DFT results

Compound, Space group, System, Method, Remark, Result
Fr₂AgAsCl₆, Fm3̄m, (001)-plane biaxial strain: +2.4%, MS-B86bl, -, total energy per atom referenced to zero strain 0.329 meV atom⁻¹; mean in-plane stress σ_∥ (positive = tensile) 0.125 GPa
NaLi₂BiBr₆, R3̄, (0001)-plane biaxial strain: +0.75%, HSE, -, calculated E_gap 4.21 eV
NaLiRaSnSe₄, I4̄, -, r²SCAN, -, formation energy from the elements -1.34 eV/atom
Ta₂VNi, P4/mmm, -, vdW-DF3-opt1, without LO-TO splitting, highest Γ-point phonon frequency 270 cm⁻¹